{"formula": "amorphous gallium-zinc oxide (1:5 Ga:Zn)", "case": "Zn atom (bonded to 4 O; 3.34 Å from the defect) at interstitial H (charge -1; as H on metal; nearest metals Zn at 1.7 Å, Zn at 2.0 Å, Zn at 2.4 Å, Zn at 2.5 Å and Zn at 2.9 Å)", "xc": "HSE06 on r2SCAN geometries", "remark": "such values missed their lab check; a learned potential made the glass; usually not the lowest form at this charge", "electric quadrupole interaction constant C_Q(⁶⁷Zn) [MHz]": 24.7}
{"formula": "amorphous indium-zinc oxide (1:3 In:Zn)", "case": "Zn atom (bonded to 4 O; 2.38 Å from the defect) at interstitial H (charge +1; as a hydroxyl; nearest metals Zn at 2.4 Å, Zn at 2.5 Å, In at 2.6 Å, In at 2.7 Å and In at 2.7 Å)", "xc": "r²SCAN", "remark": "such values missed their lab check; a learned potential made the glass", "electric quadrupole interaction constant C_Q(⁶⁷Zn) [MHz]": 27.1, "electric field gradient asymmetry parameter": 0.64}
{"formula": "amorphous indium-zinc oxide (1:2 In:Zn)", "case": "Zn atom (bonded to 4 O; 3.07 Å from the defect) at an O vacancy with one H 2.5 Å away (charge -1; as H on metal; the missing O was bonded to 1 In and 3 Zn; the metals nearest to the vacant site are In at 1.6 Å, Zn at 1.8 Å, Zn at 1.8 Å, Zn at 2.1 Å and In at 3.4 Å)", "xc": "LAK on r2SCAN geometries", "remark": "such values missed their lab check; a learned potential made the glass; it may ionize in a larger cell; metals trap two of the electrons, and in HSE06 such forms are almost never as stable as charge +1", "electric quadrupole interaction constant C_Q(⁶⁷Zn) [MHz]": 15.4}
{"formula": "amorphous In-Ga-Zn oxide (In:Ga:Zn = 5:1:3)", "case": "Zn atom (bonded to 4 O; 3.17 Å from the defect) at interstitial H (charge -1; as a hydroxyl; nearest metals Zn at 2.3 Å, In at 2.6 Å, Ga at 2.8 Å, In at 2.9 Å and Zn at 3.0 Å)", "xc": "r²SCAN", "remark": "such values missed their lab check; a learned potential made the glass; it may ionize in a larger cell; metals trap two of the electrons, and in HSE06 such forms are almost never as stable as charge +1", "electric quadrupole interaction constant C_Q(⁶⁷Zn) [MHz]": -13.8, "electric field gradient asymmetry parameter": 0.62}